## ordered Al0.5Ga0.5N (space group Pmc21, no. 26)
r2SCAN results
remark: doubtful: it includes the strain energy of another functional's geometry
energy relative to the composition-weighted average of GaN and AlN in their P63mc forms: 2.770 meV atom⁻¹